{"compound": "monoclinic Co₅Ni₃Ge₅Si₃", "space_group": "Pm", "method": "DFT-PBE", "average bond length from Ni to its 10 closest atoms [Å]": 2.548, "average bond length from Co to its 10 closest atoms [Å]": 2.546}